Computed values

## Si dangling bond (backed by three N) near the interface of SiO2 on Si3N4, 2.0 Å into the amorphous Si3N4 from interface 1
HSE06 results
remark: one site in one model; this method missed its lab check
transition level above valence band of amorphous Si3N4 (+1/0): 1.11 eV
transition level below conduction band of amorphous Si3N4 (+1/0): 3.34 eV
transition level above valence band of amorphous SiO2 (+1/0): 3.53 eV
transition level below conduction band of amorphous SiO2 (+1/0): 3.95 eV
transition level above valence band of amorphous Si3N4 (0/-1): 2.78 eV
transition level below conduction band of amorphous Si3N4 (0/-1): 1.66 eV